According to GGA-PBEsol, neutral antisite Pt on the Cu sublattice in Cu4Pd4Pt [I4/mmm] (27-site supercell, all Δμ = 0 relative to the elemental phases) has a formation energy of 0.10 eV. According to HSE06 hybrid DFT, a (11-20) slab of LuCsTe2 [P63/mmc] (11.0 Å thick film) has a surface energy of 0.37 J/m2. According to HSE06 hybrid DFT, a neutral Mg vacancy (site 1 of 2) in Mg2CdZn3O6 [Pm] (24-atom cell, from the pure elements) (remark: doubtful: it includes the strain energy of another functional's geometry) has a formation energy of 9.30 eV. At the rVV10 level, a neutral Pt monovacancy (next to 4 Se and 2 Te) in ordered PtSe1.5Te0.5 [P1] (36 atoms/cell) shows a density of states within about 0.4 eV of the Fermi level of 0.381 states/eV per atom. According to HSE06 hybrid DFT, Al substituting for Ni in Ti4NiC2 [Cmcm] (1 in 6) has a density of states within about 0.4 eV of the Fermi level of 0.390 states/eV per atom. According to PBEsol+DMFT, Hf substituting for Mn in MnCo2Al4 [R-3m] (1 in 6) has a largest lasting moment of a d shell in the paramagnet of 2.818 μB and a largest instantaneous moment of a d shell of 3.107 μB. At the GGA-PBEsol level, substitutional Pt on the Ir site in CoIrGe4 [P4/mmm] (1 out of 4) shows a density of states within about 0.4 eV of the Fermi level of 0.387 states/eV per atom. According to PBEsol+D3(BJ), substitutional Te on the Br site in Ba2F2BrI [P4mm] (1 out of 4) (remark: doubtful: it includes the strain energy of another functional's geometry) has a substitution energy of 3.99 eV. According to vdW-DF, a (001) film of HfIn2O5 (slab thickness of about 11 Å, surface indexed in the ordered cell) has a computed band gap of 2.13 eV. According to r²SCAN+D3(BJ), a sheet of Th2S2SeH2 [R-3m] (2 layers) has a mean electron effective mass of 0.68 m_e. At the optPBE-vdW level, substitutional Te on the I site (site 3 of 3) in W2O3I4 [P-1] (1 out of 16) (remark: doubtful: it includes the strain energy of another functional's geometry) shows a substitution energy of 1.12 eV. According to PET-OMat-S (machine-learned potential), a neutral C monovacancy in InNi2FeC [P4/mmm] (30-site supercell, all Δμ = 0 relative to the elemental phases) (remark: not the ground state) has a formation energy of 0.16 eV. According to HSE06 hybrid DFT, HfZr2Ni4Ge2Si2 [Immm] has a density of states within about 0.4 eV of the Fermi level of 0.276 states/eV per atom and an energy of mixing from Zr3Ni4Ge2Si2 and Hf3Ni4Ge2Si2 in the Immm structure of 13.19 meV/atom. At the GGA-PBEsol level, a (010) slab of Mo2WVSi8 [Cmm2] (7.8 Å thick film) shows a work function of 4.40 eV. At the r2SCAN meta-GGA level, a neutral Al vacancy in Au7CuAl2 [I4/mmm] (30-atom cell) shows a mean outward shift of the defect site's first shell of neighbours of -0.116 Å and a largest shift of a host atom of 0.137 Å. According to r2SCAN meta-GGA, a (11-20) film of Pd2AsTe (approximately 8 Å thick) has a density of states within about 0.2 eV of the Fermi level of 0.437 states/eV per atom.